First-principles data

Compound  Symmetry  Case  Theory  Remark  Energy of defect formation with the Fermi level at the gap centre [eV]
Na2S2O3  P21/c  S vacancy, site 4e at 0.29 0.1 0.48, in the growth that favours it most  r2SCAN with HSE06 band edges  -  0.82
Ba3Sn2P4  P21/c, no. 14  V_{P} center, Wyckoff site 4e at 0.07, 0.68, 0.2, growth conditions giving the lowest defect formation energy  r2SCAN+rVV10 with HSE06 band edges  further charges may be stable  0.62